Simulation summary

| Formula | Symmetry | Case | expt. | Functional | Remark | Result |
|---|---|---|---|---|---|---|
| RbAgO | I4/mmm | -1.5% biaxial strain in the (100) plane, other dimensions held | - | r²SCAN | doubtful | harmonic average of the effective mass of holes over crystal directions 3.773 m_e |
| rutile tin dioxide | No. 136 | +1.6% (001) biaxial strain, out-of-plane dimension fixed | - | PBE+D3(BJ) | - | harmonic average of the effective mass of holes over crystal directions 1.488 m_e; ΔE vs. the undeformed cell 6.428 meV atom⁻¹; average in-plane stress (tensile positive) 5.380 GPa |
| AlSb (aluminum antimonide) | No. 216 | biaxially strained by -1.2% in the (111) plane | unstrained AlSb (F-43m): hole mass = 0.4 m_e (mean value) | PBE | - | harmonic average of the effective mass of holes over crystal directions 0.174 m_e; ΔE vs. the undeformed cell 3.257 meV atom⁻¹; average in-plane stress (tensile positive) -1.394 GPa |
| scheelite-type KO4I | - | at the lattice parameters of KO4Br | - | PW91 | - | harmonic average of the effective mass of holes over crystal directions 5.545 m_e |
| HfSnSi2O8 | No. 71 | - | - | PBE+U | - | harmonic average of the effective mass of holes over crystal directions 1.652 m_e |
| Ga2SeS | P63mc | +1% uniaxial strain along [1-100] | - | PBEsol+D3 | - | harmonic average of the effective mass of holes over crystal directions 0.276 m_e; ΔE vs. the undeformed cell 0.579 meV atom⁻¹; applied uniaxial stress (σ > 0 for tension) 0.947 GPa |
| InB5N6 | P-62m | - | - | rev-vdW-DF2 | doubtful | harmonic average of the effective mass of holes over crystal directions 0.756 m_e |
| PbZnSe2 | No. 156 | - | - | PBEsol | - | harmonic average of the effective mass of holes over crystal directions 0.431 m_e |
| alpha-quartz-type GaAsO4 | P3121 | -1.6% uniaxial strain along [11-20] | - | PBEsol | doubtful | harmonic average of the effective mass of holes over crystal directions 5.518 m_e |
| Ga4Se3S | Cm | - | - | rev-vdW-DF2 | - | harmonic average of the effective mass of holes over crystal directions 0.247 m_e |
| Cs2FBr | P4/mmm | - | - | revPBE | doubtful | harmonic average of the effective mass of holes over crystal directions 1.603 m_e |
| K4MoCO6 | C2 | - | - | r²SCAN | doubtful | harmonic average of the effective mass of holes over crystal directions 3.284 m_e |
| ordered Sn0.25Ge0.25Si0.5O2 | No. 1 | biaxially strained by -0.5% in the (001) plane | - | PBE | doubtful | harmonic average of the effective mass of holes over crystal directions 3.530 m_e |
| ordered MoSe1.5Te0.5 | No. 44 | biaxially strained by -1.5% in the (010) plane | - | LDA | - | harmonic average of the effective mass of holes over crystal directions 0.858 m_e |
| Tl3GeF7 | P4/mbm | -1.6% biaxial strain in the (001) plane | - | PBEsol | - | harmonic average of the effective mass of holes over crystal directions 1.089 m_e; ΔE vs. the undeformed cell 1.425 meV atom⁻¹; average in-plane stress (tensile positive) -0.627 GPa |
| Al2GeSiO7 | Cm | -0.5% biaxial strain in the (001) plane | - | PBE | doubtful | harmonic average of the effective mass of holes over crystal directions 1.960 m_e |